Within HSE06-D3(BJ)//r²SCAN+rVV10 with a ωB97M-V cluster correction, the reaction O-AlMeCl* + N2H4 → O-AlCl(NHNH2)* + CH4 (co-reactant's ligand exchange; following O-H* + AlMe2Cl → O-AlMeCl* + CH4; the grafted Al is bonded to one O and one OH of the surface) on α-cristobalite SiO2(101) surface with 4.9 single silanol groups/nm² (cell area 1.63 nm²) (remark: not checked against measurements; includes a rearrangement of the surface) is found to have a reactant adsorption energy (negative if bound) of -1.27 eV.